Computed values

Calculations on SnCl4 adsorbed on a-SiO2 with a surface OH coverage of 4.1 per nm² (1.45 nm² of surface per supercell) with optB88-vdW//r²SCAN+rVV10 (remark: not checked against measurements; one patch of a glass that a learned potential made; the slab has a lower form) yield an E_ads of the molecule (negative = bound) of -0.87 eV.
Calculations on an O atom (bonded to 2 In and 2 Zn; 3.95 Å from the defect) at interstitial H (charge -1; as a hydroxyl; nearest metals Zn at 2.3 Å, Ga at 2.3 Å, In at 2.6 Å, Ga at 2.7 Å and Ga at 3.2 Å) in InGaZnO4 (amorphous) with LAK on r²SCAN geometries (remark: such values missed their lab check; a learned potential made the glass; it may ionize in a larger cell; metals trap two of the electrons, and in HSE06 such forms are almost never as stable as charge +1; includes a lasting rearrangement of the glass; the sign means little, as η is near 1) yield an electric quadrupole coupling constant C_Q of the O-17 nucleus of -1.90 MHz.
Calculations on RuCp2 adsorbed on amorphous HfO2 with 6.7 F per nm² (intact molecule, surface coverage 0.84 nm^-2) with r²SCAN+rVV10 (remark: not checked against measurements; one small patch, and a learned potential made the glass; the surface is metastable, as it has a lower form) yield an adsorption energy (negative if bound) of -1.10 eV.
Calculations on the reaction Mo(N(CH3)2)4* + O* → Mo(CH3NCH2)(N(CH3)2)3* + OH* on Mo(110) precovered with 4.6 O per nm² (slab area 1.75 × 10⁻¹⁴ cm² per cell) with rev-vdW-DF2 yield a r(C···H) of the scissile bond in the transition structure of 1.49 angstrom, a H-O separation at the saddle point for the nascent bond of 1.19 angstrom, a rigid-slab imaginary frequency at the first-order saddle point, given as a positive number of 1214 1/cm, a net Bader charge of the adsorbate at the transition state of -1.29 e and a ZPVE correction to the forward barrier height of -0.12 eV.
With optB88-vdW//rev-vdW-DF2, we obtain for the step in which adsorbed CH3C(C)CHC(C)CH2 and adsorbed O react to give adsorbed CH3C(C)CHC(C)CH and adsorbed OH on Ru(0001) (remark: not checked against measurements) a reaction energy at infinite separation of the adsorbed species of 1.00 eV.
With B3LYP-D4/C-PCM with no outer waters, we obtain for [Au(NH3)(H2O)3]3+ in water (singlet with a square-planar ligand arrangement) a r(Au–NH₃) of 2.009 angstrom, a length of the shortest Au–OH₂ bond of 2.012 angstrom and a d_max(Au–OH2) of 2.045 angstrom.
With rev-vdW-DF2, we obtain for one Ru adatom on F/Si(100)-(2×1) with F–Si–Si–F dimers (adsorbate–surface reactions permitted) (remark: the same calculation in r2SCAN+rVV10 missed its lab check; an atom lies within the surface; it reacts with the surface, and a lower structure may well be missing) an E_bind vs. free atom (> 0 if bound) of 5.37 eV.
Calculations on substitutional Ga on one Al site 2.3 Å below the Al-terminated θ-CuAl2(001) surface with RPBE on rescaled rev-vdW-DF2 geometries (remark: the same calculation in rev-vdW-DF2 missed its lab check on pure metals) yield a substitutional impurity formation energy (μ_Ga set by gaseous GaH3 minus 3/2 H2, μ_Al by bulk solid Al) of -0.98 eV and a solute segregation energy (zero at the corresponding site 4.7 Å deep, negative where this site is more stable) of 0.00 eV.